Within r2SCAN+rVV10, Sn3CuAs5 (P63/mmc) is found to have a magnetic moment per atom of 0.00 μB/atom.
Within r2SCAN+U, KFeO4C (Pnma) is found to have a magnetic moment per atom of 0.00 μB/atom.
Pb3S (P3) was studied in r2SCAN+rVV10, where its magnetic moment per atom equals 0.00 μB/atom.
BeCdSe2 (I-42d) was studied in r2SCAN+rVV10, where its magnetic moment per atom equals 0.00 μB/atom.
Within DFT-r2SCAN, LiMn4Pt3 (Pmmm) is found to have a magnetic moment per atom of 0.00 μB/atom.
SnMg3P2Se2 (P-4m2) was studied in r2SCAN+rVV10, where its magnetic moment per atom equals 0.00 μB/atom.
MgAl2SiN4 (Pc) was studied in DFT-r2SCAN, where its magnetic moment per atom equals 0.00 μB/atom.
Within DFT-r2SCAN, Ag2Zn2O5 (C2) is found to have a magnetic moment per atom of 0.00 μB/atom.